crystal; space group; case; theory; remark; calculated energy gap [eV]
Sn2GeSi; Pm; (010) surface, 6.4 Å film, hydrogen-capped; hybrid DFT (HSE06); -; 2.37
RbAuSeS2(100) surface; C2/c, no. 15; thickness t = 9.1 Å; DFT (LDA); doubtful: the cells may differ in a second way, such as a distortion that only some of them made, so their differences needn't come from the stated change; 1.48
Sn2PtSe6; C2/m, no. 12; ultrathin sheet, 2L; hybrid DFT (HSE06); -; 1.53
AuSbTe(110) surface; C2/c, no. 15; thickness t = 8.4 Å; hybrid DFT (HSE06); -; 0.97
Sc2Pt2Ga; -; (100) film, about 8 Å thick (on the ordered crystal's own axes), with Sn for the outermost Ga; DFT (r2SCAN); -; 0.00
MnCo5; P4/mmm, no. 123; -; hybrid DFT (HSE06); -; 0.00
Nb5Sn(100) surface; Cmmm, no. 65; thickness t = 9.2 Å; HSE03; -; 0.00
Bi4As4Se8Te3S; Pm, no. 6; -; HSE06+D3(BJ); -; 0.70
Ti3Au3Zn3AlGa2; P-1; -; DFT (LDA); -; 0.00
BeZnHg3Te5; P1, no. 1; -; DFT (r2SCAN); -; 0.65
NiAs-type TiSe(11-20) surface; -; thickness t = 6.7 Å; hybrid DFT (HSE06); -; 0.00
SrCaAg2As2; P-3m1; (11-20) surface, 6.7 Å film; hybrid DFT (HSE06); -; 0.47